DFT results

compound & space group & functional & formation energy [eV per atom] \\
\hline
PrMn6Sn6 & Immm & r2SCAN & -0.19 \\
Au3Zn2In2 & C2/m & r2SCAN & -0.19 \\
Ba₂CuZnFe₂F₁₄ & C2/c & r2SCAN+U & -3.01 \\
ZrFe₄B & P6/mmm & r2SCAN & -0.18 \\
ScTaNi₄Al₂ & P4/mmm & r2SCAN & -0.57 \\
NaPbBrF2 & P4mm & r2SCAN & -2.29 \\
ordered Sn₀.₅Ge₀.₅Te₀.₅Se₀.₅ & R3m & r2SCAN+rVV10 & -0.18 \\
MgMn3TiO8 & Cm & r2SCAN+U & -2.37 \\
CsCu₂OsCl₈ & C2/m & r2SCAN+rVV10 & -0.95 \\
AmBS₃ & Pna2₁ & r2SCAN & -1.23 \\
Li₅In₄ & P3̄m1 & r2SCAN & -0.38 \\
WMoO6 & P21/c & r2SCAN & -2.12 \\